Computed values

Q: What does r²SCAN give for WIr12In3B2 [P-4m2]?
A: The bulk modulus K is 287 GPa.

Q: What does r²SCAN give for molybdenum(II) oxide [#76]?
A: The calculated smallest direct gap is 0.40 eV.

Task: estimate the r2SCAN+U result for Li5Mn2O8 [Pm].
Answer: formation energy from the elements -1.82 eV/atom

Q: What does r²SCAN give for Mn3BSb [#221]?
A: The shear modulus is 59 GPa and the Young's modulus of elasticity is 149 GPa.

Q: What does HSE give for Li5CuO3 [#66]?
A: The calculated E_g is 3.27 eV.

Task: estimate the HSE result for Cs2ErInBr4Cl2 [#14] (remark: 4f levels left out).
Answer: calculated E_g 4.05 eV

Task: estimate the GGA-PBEsol result for Ti4CrGa14Ge [I4/m].
Answer: bulk modulus K 110 GPa

Task: estimate the r²SCAN result for Tb4Fe2Ni2C4H [P42/mmc].
Answer: volume per atom 14.4 Å³/atom

Task: estimate the r²SCAN result for NiGe4 [#2].
Answer: ρ 6.12 g cm⁻³, formation energy ΔE_cp relative to the most competing phases 56 meV atom⁻¹, E_coh per atom 4.08 eV/atom and DOS at E_F 0.15 per eV per atom

Q: What does r²SCAN give for VCuSi2 [#5]?
A: The formation energy from the elements is -0.32 eV/atom.

Task: estimate the r2SCAN+rVV10 result for La2Sn2O5 [#11].
Answer: volume per atom 16.9 Å³/atom

Q: What does r²SCAN give for ScNi3H [#221]?
A: The current spin polarization (I_maj − I_min)/(I_maj + I_min) is 0.00 %.

Task: estimate the r2SCAN+rVV10 result for the (101) surface of BaZrSe3 [Pnma].
Answer: surface energy 0.64 J/m2

Q: What does r2SCAN+rVV10 give for LaVS4 [P21/c]?
A: The calculated E_g is 1.28 eV.

Task: estimate the r2SCAN+U+rVV10 result for (H3O)Fe2O(AsF5)(AsF6)3F2 [#12].
Answer: formation energy ΔE_cp relative to the most competing phases 38 meV atom⁻¹

Q: What does r2SCAN+rVV10 give for Al2ZrS5 [#160]?
A: The volume per atom is 20.9 Å³/atom.